tetragonal ScZr$_2$ (space group I4/mmm) by vdW-DF2 => compression modulus 74 GPa
tetragonal Rb$_2$CaF$_4$ (space group I4/mmm) by PET-MAD-S 1.6 (machine-learned potential) => compression modulus 41 GPa
Ti2CuAl (space group P4/mmm) by PET-OMat-S (machine-learned potential) (remark: doubtful: the cell is unstable against strain in DFT) => compression modulus 115 GPa
Mn2FeSi (space group F-43m) by DFT-PBEsol (remark: not the ground state; doubtful) => compression modulus 256 GPa
monoclinic Os$_2$O$_5$ (space group C2/m) by PET-OMat-S (machine-learned potential) => compression modulus 110 GPa
cubic LiScAuAl (space group F-43m) by DFT (LDA) => compression modulus 108 GPa
tetragonal Mo$_3$Rh$_2$Pt (space group P4/mmm) by DFT-HSE06 => compression modulus 308 GPa
rhombohedral CdSn$_2$As$_2$ (space group R-3m) by SevenNet-0 (machine-learned potential) => compression modulus 41 GPa